Simulation summary

When Ba substituting for La (next to 16 Al) in La2CuAl7 in P4mm (10% Ba) is calculated with WC, the N(E) within ~0.4 eV of EF is 0.348 states/eV per atom. We ran r2SCAN meta-GGA on Y substituting for Sr in SrCu4As2 in R-3m (1 in 4) and found that its N(E) within ~0.4 eV of EF is 0.200 states/eV per atom.